Simulation summary

crystal & symmetry & system & method & remark & result & observed \\
\hline
orthorhombic ordered Sn$_{0.25}$Ge$_{0.75}$S$_{0.25}$Se$_{0.75}$ & Pmm2 & - & PBEsol & - & atomic volume 22.4 A^3/atom & - \\
Bi4SeS5 & - & sheet & rev-vdW-DF2 & doubtful & ionization energy 6.61 eV & - \\
trigonal yttrium gallium nitride (YGaN$_2$) & P3m1 & - & HSE06 & - & calculated smallest direct gap 2.338 eV & - \\
monoclinic potassium lanthanum vanadium oxide (KLa$_2$VO$_6$) & C2/m & - & PBE+U & - & atomic volume 15.4 A^3/atom & - \\
hcp Pd & P6$_3$/mmc & - & PBE & - & mass density 11.49 g/cm3; avg. NN distance r$_{NN}$ 2.766 angstrom; unit-cell edge length a 2.766 angstrom; cell parameter along the c axis 4.641 angstrom; average Pd-site bond length (12 nearest neighbors) 2.792 angstrom & Pd (Fm-3m): density = 12.02 g/cm³ (wrought metal) \\
trigonal RuPt$_2$ intermetallic & P$\bar{3}$m1 & - & PBE & - & atomic volume 15.0 A^3/atom & - \\
SnSb2Se2Te2 & R3m & +3% uniaxial strain along [1-100], other dimensions held & LDA & - & total energy per atom referenced to zero strain 6.903 meV per atom; σ$_{uniaxial}$ (tensile > 0) 2.522 GPa & - \\
tetragonal ordered GeS$_{0.5}$Se$_{0.5}$ & P4/nmm & - & LDA & - & atomic volume 19.8 A^3/atom & - \\